First-principles data

| compound | space group | functional | result |
|---|---|---|---|
| LaNi4Al8 | I4/mmm | r2SCAN meta-GGA | product of resistivity and electron mean free path along the least favourable axis 19.2 ×10⁻¹⁶ Ω m² |
| YAuZn3 | Cmcm | r2SCAN meta-GGA | product of resistivity and electron mean free path along the least favourable axis 13.9 ×10⁻¹⁶ Ω m² |
| SrAuAl2 | Cmcm | r2SCAN meta-GGA | product of resistivity and electron mean free path along the least favourable axis 22.6 ×10⁻¹⁶ Ω m² |
| Ba10Ge7O3 | P-6m2 | r2SCAN meta-GGA | product of resistivity and electron mean free path along the least favourable axis 146 ×10⁻¹⁶ Ω m² |
| Y2Au3Al5 | Cmc2_1 | r2SCAN meta-GGA | product of resistivity and electron mean free path along the least favourable axis 124 ×10⁻¹⁶ Ω m² |
| CuZrTiSe4 | Imma | r2SCAN meta-GGA | product of resistivity and electron mean free path along the least favourable axis 58.8 ×10⁻¹⁶ Ω m²; spin polarization of the current 63 % |
| Pt2Au7 | P-62m | r2SCAN meta-GGA | product of resistivity and electron mean free path along the least favourable axis 12.7 ×10⁻¹⁶ Ω m² |
| Pd2AgAu | I4/mmm | r2SCAN meta-GGA | product of resistivity and electron mean free path along the least favourable axis 12.1 ×10⁻¹⁶ Ω m² |
| Sn3AsP2 | I4/mmm | r2SCAN meta-GGA | product of resistivity and electron mean free path along the least favourable axis 10.1 ×10⁻¹⁶ Ω m² |
| LaHf2Sn | Cmcm | r2SCAN meta-GGA | product of resistivity and electron mean free path along the least favourable axis 103 ×10⁻¹⁶ Ω m² |
| Sc2Pd2Zn | Immm | r2SCAN meta-GGA | product of resistivity and electron mean free path along the least favourable axis 26.0 ×10⁻¹⁶ Ω m² |
| Mg14AlSb | Amm2 | r2SCAN meta-GGA | product of resistivity and electron mean free path along the least favourable axis 17.7 ×10⁻¹⁶ Ω m² |
| Sc2WAl3 | P6_3/mmc | r2SCAN meta-GGA | product of resistivity and electron mean free path along the least favourable axis 31.8 ×10⁻¹⁶ Ω m² |
| CaAgSi | Imm2 | r2SCAN meta-GGA | product of resistivity and electron mean free path along the least favourable axis 36.6 ×10⁻¹⁶ Ω m² |
| La2ScAu3Ge4 | P-4m2 | r2SCAN meta-GGA | product of resistivity and electron mean free path along the least favourable axis 166 ×10⁻¹⁶ Ω m² |
| Mg2Ir5AlSi2 | P4/mbm | r2SCAN meta-GGA | product of resistivity and electron mean free path along the least favourable axis 42.5 ×10⁻¹⁶ Ω m² |
| Ti2TaPb | P4/mmm | r2SCAN meta-GGA | product of resistivity and electron mean free path along the least favourable axis 15.3 ×10⁻¹⁶ Ω m² |
| CaRh2Al3 | Cmcm | r2SCAN meta-GGA | product of resistivity and electron mean free path along the least favourable axis 25.5 ×10⁻¹⁶ Ω m² |
| ScCoGa | P-62m | r2SCAN meta-GGA | product of resistivity and electron mean free path along the least favourable axis 27.9 ×10⁻¹⁶ Ω m² |
| Ca4Pd2Ag3 | P-3m1 | r2SCAN meta-GGA | product of resistivity and electron mean free path along the least favourable axis 19.7 ×10⁻¹⁶ Ω m² |
| Y3PtGe3 | C2/m | r2SCAN meta-GGA | product of resistivity and electron mean free path along the least favourable axis 34.3 ×10⁻¹⁶ Ω m² |
| Gd2Fe17N3 | R-3m | r2SCAN meta-GGA | product of resistivity and electron mean free path along the least favourable axis 32.4 ×10⁻¹⁶ Ω m²; spin polarization of the current 32 % |
| ZrAl2Ge2 | Cmcm | r2SCAN meta-GGA | product of resistivity and electron mean free path along the least favourable axis 27.5 ×10⁻¹⁶ Ω m² |
| CsTl5Bi2 | Immm | r2SCAN+rVV10 | product of resistivity and electron mean free path along the least favourable axis 34.2 ×10⁻¹⁶ Ω m² |